Simulation summary

K2MnCl4Br2 (I4/mmm) by TM (remark: doubtful: it includes the strain energy of another functional's geometry) -> energy of formation -1.52 eV/atom
Cd2HgSe3 (Imm2) by HSE -> calculated widest gap near the Fermi level 0.913 eV, calculated gap between filled and empty levels 0.913 eV
indium aluminum arsenide (In2AlAs3) (P6_3mc), (10-10) surface, 7.3 Å film by HSE -> surface energy 0.50 J/m2
Pt-Ag-Cu compound PtAg2Cu3 (Pmmm) by r²SCAN -> lattice constant a 2.756 Å, lattice constant b 3.729 Å, lattice constant c 8.256 Å